Simulation summary

- HfCo2Bi [Pmma]: r²SCAN+rVV10 (remark: the magnetic order is undecided) net magnetic moment μ 0.58 μB/atom
- Hf3N4 [C2/m]: r²SCAN net magnetic moment μ 0.00 μB/atom
- tetragonal CuAlSnF₇ [P4/nmm]: r²SCAN+rVV10 net magnetic moment μ 0.00 μB/atom
- trigonal CoHfSnO₆ [P321]: r²SCAN+U+rVV10 net magnetic moment μ 0.00 μB/atom
- cubic LiV₂O₄ [Fd3̄m]: GGA-PBEsol net magnetic moment μ 0.00 μB/atom
- monoclinic NiTiMoO₆ [P2₁/c]: r²SCAN+U (remark: the magnetic order is undecided) net magnetic moment μ 0.22 μB/atom
- orthorhombic Ni₂MoO₆ [C222]: r²SCAN+U net magnetic moment μ 0.00 μB/atom
- orthorhombic MoGaB [Cmcm]: r²SCAN net magnetic moment μ 0.00 μB/atom
- monoclinic Ca₂Fe₂TaN₅ [P2₁]: HSE net magnetic moment μ 0.00 μB/atom
- orthorhombic Cr₂FeP₃ [Pnma]: GGA-PBEsol (remark: the magnetic order is undecided) net magnetic moment μ 0.00 μB/atom
- hexagonal Cr₃Co₂₇Pt₁₀ [P6̄m2]: r²SCAN net magnetic moment μ 1.27 μB/atom
- trigonal Ti₄Al₂N [P3̄m1]: SCAN (remark: the magnetic order is undecided) net magnetic moment μ 0.05 μB/atom